Computed values

| Compound | Case | Functional | Remark | Result |
|---|---|---|---|---|
| subsurface carbon occupying an interstitial position in Si-terminated IrSi(011) | axes b < a < c, 1.3 C atoms/nm², most stable site 2.15 to 4.3 Å deep | rev-vdW-DF2 | this method missed its lab check on pure metals; a whole plane shifted sideways, so it may depend on the slab's size | absorption energy (C taken from gaseous CH4 minus 2 H2, negative if exothermic) 3.33 eV; energy relative to C on the surface 0.56 eV |
| a free-standing (011) film of 8 cation layers cut from monoclinic (P21/c) HfO2 | at +3% biaxial strain, bare | LDA on r2SCAN+rVV10 geometries | not checked against measurements | surface energy (mean of both faces, relative to the equally strained crystal) 1.68 J/m2; energy relative to the bulk monoclinic (P21/c) phase without strain 610.0 meV per cation; energy of the equally strained crystal that it was cut from relative to the bulk monoclinic (P21/c) phase without strain 90.9 meV per cation; magnitude of the difference between its faces' vacuum levels 0.00 eV |